First-principles data

At the optB86b-vdW on r2SCAN geometries level, Zr migration by the vacancy mechanism in RhAl (space group Pm-3m) (on Al's site, paired with a vacancy of Al) (remark: the same calculation in r2SCAN missed its lab check) shows an activation energy of diffusion at a fixed vacancy concentration of 2.18 eV.

At the RPBE on r2SCAN geometries level, vacancy-mediated migration of silicon in cubic NiAl (space group Pm3̄m, no. 221) (initial configuration Si on Ni site plus V(Ni), ground-state pair has Si shifted to the Al site) (remark: the same calculation in r2SCAN missed its lab check; an upper bound) shows an activation energy of diffusion at a fixed vacancy concentration of 1.70 eV.

At the RPBE on r2SCAN geometries level, Be migration by the vacancy mechanism in AuAl2 (space group Fm-3m) (on Al's site, paired with a vacancy of Al) (remark: the same calculation in r2SCAN missed its lab check) shows an activation energy of diffusion at a fixed vacancy concentration of 0.97 eV.

According to r²SCAN, vacancy-mediated migration of indium in hexagonal MoP (space group P6̄m2, no. 187) (substituting for Mo, as a complex with a vacant Mo site) (remark: this method missed its lab check; a structure wasn't relaxed in its final electronic state; a saddle isn't fully relaxed) has an activation energy of diffusion at a fixed vacancy concentration of 3.53 eV.

At the optB86b-vdW on r2SCAN geometries level, vacancy-mediated migration of rhenium in orthorhombic TiSi₂ (space group Cmcm, no. 63) (Ti-site substitution plus Ti vacancy, a < c < b cell convention) (remark: the same calculation in r2SCAN missed its lab check; an upper bound) shows an activation energy of diffusion at a fixed vacancy concentration of 4.34 eV.

At the PBEsol on r2SCAN geometries level, Sb migration by the vacancy mechanism in IrAl (space group Pm-3m) (on Ir's site, paired with a vacancy of Ir) (remark: the same calculation in r2SCAN missed its lab check; may not be converged with the cell's size; an upper bound) shows an activation energy of diffusion at a fixed vacancy concentration of 3.83 eV.